DFT results

Cr₂Mn (space group Cmcm) ((010)-plane biaxial strain: -0.8%) was studied in r2SCAN+rVV10, where its volume equals 10.9 Å³/atom.
RbBrF₂ (space group P6₃/mmc) was studied in r²SCAN, where its volume equals 27.0 Å³/atom.